DFT results

Q: What does DFT-r2SCAN give for the titanium selenide Ti2Se9 (P-1)?
A: The band gap Eg neglecting spin-orbit coupling (r2SCAN) is 0.78 eV.

Task: estimate the r2SCAN+SOC result for strontium tin oxide (SrSnO3) (Imma).
Answer: valence-band spin-splitting energy 0.00 meV, valence-band linear Rashba/Dresselhaus spin-splitting coefficient 0.00 eV Å, spin-orbit-induced spin splitting in the conduction band 0.00 meV and linear spin-splitting coefficient of the conduction band 0.00 eV Å

Q: What does DFT-r2SCAN give for La4GeN2 (Cmcm)?
A: The Ge-site Vzz is 4.28 ×10²¹ V/m², the quadrupole asymmetry parameter for germanium is 0.73, the magnitude of CQ(Ge) is 20.3 MHz, the max. NQR freq. (Ge) is 3.23 MHz, the N-site Vzz is -1.36 ×10²¹ V/m² and the quadrupole asymmetry parameter for nitrogen is 0.02.

Task: estimate the r2SCAN+rVV10 shifted to the HSE06 gap result for HgBrF5 (C2/c).
Answer: n (λ = 589 nm, E at 30° to a) 1.62, refractive index along the b axis at 589 nm 1.96 and RI at 589 nm (34° from the c axis) 2.08